First-principles data

PBEsol predicts that AlCLa [Cmcm, orthorhombic] has a lowest optical phonon at the zone centre (negative if imaginary) of 104.2 cm⁻¹.

r2SCAN gives Ba₄SSb₂ [I4/mmm, tetragonal] a hole mass (harmonic mean over directions) of 0.670 m_e.

r2SCAN gives Mn₇Ni [I4/mmm, tetragonal] (remark: not the ground state; doubtful) a density of 8.832 g/cm³, a mean distance to the nearest neighbour of 2.434 Å, a lattice constant a of 3.496 Å, a lattice constant c of 13.63 Å and a mean distance from the Mn site to its first shell of neighbours of 2.575 Å.

PBEsol gives InNb₂O₆ [C2/m, monoclinic] (P = 8 GPa) a theoretical band gap of 0.00 eV.

HSE06 predicts that MgS₂Sn [I4̄2d, tetragonal] has a theoretical band gap of 1.20 eV.

HSE06 predicts that La₄O₈Pt [Cmmm, orthorhombic] (P = 3 GPa) has a mean electron effective mass of 0.51 electron masses.

r2SCAN+rVV10 predicts that AgAsSb₂Si₂ [Cc, monoclinic] has a density of states within about 0.4 eV of the Fermi level of 0.196 states/eV per atom.

r2SCAN+D3(BJ) gives S₇Se₃TaTi₄ [P3m1, trigonal] (in the TaSn₄S₇Se₃ lattice) a mean distance to the nearest neighbour of 2.505 Å and a mean distance from the Ti site to its 6 nearest neighbours of 2.506 Å.

r2SCAN+D3(BJ) gives nevskite (BiSe) (uniaxial strain ∥ [11̄00]: +1.5%) a mean transverse strain of -0.564 %.

r2SCAN predicts that Hf₄LiRu₅ [P4/mmm, tetragonal] (in the Hf₄Ru₅Zn lattice) has a mean distance to the nearest neighbour of 2.729 Å and a mean distance from the Li site to its 14 nearest neighbours of 2.861 Å.

PBEsol predicts that LiRbTe₂Zn [I4̄m2, tetragonal] has a lowest optical phonon at the zone centre (negative if imaginary) of 57.97 cm⁻¹, a mean electronic relative permittivity of 6.282 and a long-wavelength refractive index (mean over directions) of 2.506.

rMGGAC gives KNaMnH6 [P4/nmm] a largest spin moment on one atom of 3.106 μB.